DFT results

## Br1 Cl3 Cs1 O1 V1 in P1, #1, (100) plane strained biaxially by +2%, remaining dimensions unchanged
HSE06 results
calculated smallest valence-to-conduction band gap at the same k-point: 2.241 eV

## Be1 Se1 Te1 Zn1 in R3m, #160, +1.5% strain applied along the [1-100] axis
r²SCAN+D3(BJ) results
calculated smallest valence-to-conduction band gap at the same k-point: 1.844 eV

## Au1 Ga1 Li1 Sc1 in F-43m, #216
LDA results
calculated smallest valence-to-conduction band gap at the same k-point: 1.250 eV

## Cd1 In1 P1 S1 in R3m, #160
PBEsol0 results
calculated smallest valence-to-conduction band gap at the same k-point: 2.074 eV